1. ZrTiN2H2 (P4mm): LAK (remark: doubtful: it includes the strain energy of another functional's geometry) mixing energy relative to ZrNH and TiNH in the P4/nmm structure 30.36 meV per atom
2. TaPd<sub>9</sub>InGa (I4/mmm): r2SCAN meta-GGA crystallographic density D<sub>x</sub> 12.01 g cm⁻³, average nearest-neighbor distance 2.750 Å, lattice parameter a 5.581 Å, unit-cell parameter c 23.50 Å, mean Ga–neighbor distance (12 nearest neighbors) 2.771 Å, mean In–neighbor distance (12 nearest neighbors) 2.799 Å
3. Y<sub>3</sub>LuSi<sub>4</sub> (Cm): HSE06 hybrid DFT computed band gap E<sub>g</sub> 0.00 eV
4. La<sub>2</sub>Ti<sub>2</sub>O<sub>7</sub> (C2/m), (110)-oriented surface, 11.6 Å film: DFT (PBEsol) electron affinity 2.10 eV
5. Cu3Au-type CrPt<sub>3</sub>, bismuth substituting for chromium, 1 in 8: DFT (PBEsol) (remark: doubtful) net magnetic moment of the simulation cell (spin only) 19.54 μ_B
6. BaLaNiRuO6 (I-4), Cr substituting for Ru, 1 in 4: r2SCAN meta-GGA computed largest E<sub>g</sub> near the Fermi energy 0.458 eV, computed HOMO-LUMO energy gap ΔE<sub>HL</sub> 0.424 eV
7. La<sub>3</sub>GeS<sub>2</sub> (P-3m1): optPBE-vdW electronic density of states near the Fermi level (within about 0.4 eV) 0.551 states/eV per atom
8. Lu<sub>4</sub>Hf<sub>3</sub>O<sub>12</sub> (P-1), selenium substituting for oxygen (site 6 of 6), 1 in 24: HSE06 hybrid DFT computed largest E<sub>g</sub> near the Fermi energy 4.562 eV, computed HOMO-LUMO energy gap ΔE<sub>HL</sub> 4.562 eV